Computed values

## cubic RuSSe (space group P2₁3, #198), (100) surface plane
r2SCAN meta-GGA results
ionisation energy: 5.17 eV

## monoclinic intermetallic Ta₅Co (space group C2/m, #12)
r2SCAN meta-GGA results
remark: the magnetic order is undecided
magnetic moment per atom: 0.00 μB per atom

## SrCa3O4 (space group I4/mmm)
HSE06 hybrid DFT results
formation energy from the elements: -2.91 eV per atom

## cubic intermetallic WZn₃ (space group Pm3̄m, #221), (310) surface plane
r2SCAN meta-GGA results
E_vac − EF: 4.07 eV

## tetragonal AgMg₂GaS₄ (silver magnesium gallium sulfide) (space group I4̄2m, #121), (112) surface plane
r2SCAN meta-GGA results
surface formation energy: 0.75 J/m2

## orthorhombic FeCoB (iron cobalt boride) (space group Fmmm, #69), (101) surface plane
r2SCAN meta-GGA results
surface formation energy: 2.68 J/m2

## trigonal BaO₆Sb₂ (space group P3̄1m, #162)
HSE06 hybrid DFT results
calculated E_gap: 4.83 eV

## orthorhombic Hf₃MnN (hafnium manganese nitride) (space group Cmcm, #63)
r2SCAN meta-GGA results
shear modulus: 89 GPa
tensile modulus: 219 GPa

## tetragonal CaMgGe (calcium magnesium germanide) (space group P4/nmm, #129)
r2SCAN meta-GGA results
volume per atom: 23.5 Å3/atom

## tetragonal intermetallic TaZn₂Ga (space group P4/mmm, #123), (111) surface plane
r2SCAN meta-GGA results
surface formation energy: 1.65 J/m2

## cubic Y₁₆AgZn₇S₃₂ (yttrium silver zinc sulfide) (space group P4̄3m, #215), (110) surface plane
r2SCAN meta-GGA results
surface formation energy: 0.74 J/m2

## Ca3Sn2O7 (space group Cmc21), neutral O vacancy, O-rich
r2SCAN meta-GGA results
defect formation enthalpy ΔHf: 4.77 eV